Simulation summary

compound; case; functional; remark; result
gaseous Co(CO)(NO)(N2); name: carbonyl(dinitrogen)(nitrosyl)cobalt; B2GP-PLYP-D3(BJ)//ωB97X-D3(BJ); "not checked against measurements; the double hybrid and the other functionals disagree; an electronic state is unsure"; vertical electron detachment energy of the anion 0.76 eV
gaseous GaH(OH)2; name: hydridodihydroxogallium; B2GP-PLYP-D3(BJ)//ωB97X-D3(BJ); not checked against measurements; "vertical ionization potential 11.40 eV; adiabatic ionization potential 10.63 eV; adiabatic electron affinity EA_ad 0.19 eV; vertical electron detachment energy of the anion 1.27 eV"